Calculated properties

Q: What does r2SCAN give for V$_{3}$WIr$_{4}$ (space group No. 47)?
A: The net magnetic moment μ is 0.00 Bohr magnetons per atom.

Q: What does r2SCAN give for BaCuOsO6 (space group C2)?
A: The net magnetic moment μ is 0.00 Bohr magnetons per atom.

Task: estimate the r2SCAN result for CaScNi$_{10}$ (space group No. 47).
Answer: net magnetic moment μ 0.37 Bohr magnetons per atom

Task: estimate the r2SCAN+U result for CaCrSiO5 (space group C2/c).
Answer: net magnetic moment μ 0.25 Bohr magnetons per atom

Q: What does r2SCAN give for La$_{2}$MnZrS$_{6}$ (space group No. 14)?
A: The net magnetic moment μ is 0.00 Bohr magnetons per atom.

Q: What does r2SCAN give for BaSc(BO$_{3}$)$_{2}$ (space group No. 15)?
A: The net magnetic moment μ is 0.10 Bohr magnetons per atom.

Task: estimate the r2SCAN+U result for Na3Ni2CoO6 (space group C2/m).
Answer: net magnetic moment μ 0.00 Bohr magnetons per atom

Q: What does r2SCAN give for MnZnGa2 (space group P4/mmm)?
A: The net magnetic moment μ is 0.00 Bohr magnetons per atom.